Calculated properties

r2SCAN+rVV10 predicts that the reaction F* + H* → HF(g) (recombinative desorption) at the two atoms of one dimer (Si-F and Si-H) on otherwise Cl-covered Si(001)-2×1 (2.36 nm² cell) (remark: its k-points omit Γ, so the gap may be too wide) has an E_HOMO (slab, vs. vacuum, before reaction) of -6.35 eV, a pre-reaction slab LUMO (vs. vacuum) of -4.51 eV, a slab HOMO energy vs. vacuum after reaction (any gas-phase product removed) of -6.06 eV and a slab ε_LUMO referenced to the vacuum level (after the step, any evolved gas removed) of -4.90 eV.

r2SCAN+rVV10 gives the reaction N-H* + Ge(NMe2)4 → N-Ge(NMe2)3* + HNMe2 (first ligand exchange) on β-Si3N4(0001) with 6.0 NH2 and 6.0 NH per nm² (1.50 nm² cell) an E_HOMO (slab, vs. vacuum, before reaction) of -4.24 eV, a pre-reaction slab LUMO (vs. vacuum) of -0.54 eV and an outward dipole change Δμ per cell (TS − initial surface) of -0.03 e Å.

r2SCAN+rVV10 predicts that the etch step (*NH)2(*O)SiF + H(g) → (*NH)2SiHF + *O• (H• breaking the Si-O back bond, from the Si side; NH in place of two of the site's O neighbours) on α-cristobalite SiO2(101) slab terminated by 4.9 single Si–OH groups per nm² of surface (1.63 nm² surface cell) has a HOMO level of the slab before the etch step (E_vac = 0) of -7.32 eV, an E_LUMO (slab, before reaction, vs. vacuum) of -1.47 eV and a μ_⊥(products adsorbed) − μ_⊥(initial surface) per cell, positive toward the vacuum of 0.08 e Å.

r2SCAN+rVV10 predicts that the etch step (*O)2Si(OH)2 + H2O(g) + H2O(g) → (*O)Si(OH)3 + *OH + H2O(g) (H2O breaking the Si-O back bond, with a second H2O as the proton's relay; once the site has reacted with 1 H2O) on non-crystalline Si2N2O with functional groups at areal densities of 1.7 nm⁻² (NH2), 3.4 nm⁻² (OH) and 3.4 nm⁻² (NH) (four-coordinate Si site, Si-O = 1.61/1.62/1.64/1.65 Å in the initial state, 1.65 Å bond dissociates, 1.18 nm² periodic cell) (remark: its edge-sharing tetrahedra may be unusually reactive; one patch of a glass that a learned potential made; one site of one small amorphous model; the reference surface relaxed to a lower form; the surface is metastable, as it has a lower form) has a slab HOMO energy vs. vacuum after reaction, with any gas-phase product removed of -5.73 eV, a position of the slab's lowest empty electronic level after the step and loss of any gaseous product (vacuum level set to zero) of -1.23 eV and a change in outward dipole moment per cell after the reaction step and removal of any gaseous product, relative to the surface before the step of 0.14 e Å.